DFT results

We ran r2SCAN+rVV10 with HSE06 band edges on Pm-3m KMgF3(100) on I-42d CuInSe2(110), fit 2 and found that its barrier height for holes going from KMgF3 to CuInSe2 is -4.52 eV and its barrier height for electrons going from CuInSe2 to KMgF3 is 4.53 eV.